First-principles data

orthorhombic Au1 Ge1 Mg1 Si1 Sr1 (space group C2221) was studied in HSE12+SOC, where its calculated energy band gap equals 0.00 eV.
Within HSE06, příbramite (CuSbSe2) is found to have a calculated energy band gap of 1.23 eV. In experiments on it, the band gap is 1.09 eV.